Calculated properties

W2MoSi6 (C222) | PBEsol | lattice constant a: 4.579 Å | b lattice parameter: 7.941 Å | c: 6.598 Å | density: 8.751 g/cm³ | mean nearest-neighbour (NN) spacing: 2.558 Å | minimum distance between any two atoms: 2.552 Å
sodium zinc sulfide Na2ZnS2 (Ibam) | PBEsol | average electronic part of the relative permittivity: 4.412 | n∞ (orientational average): 2.100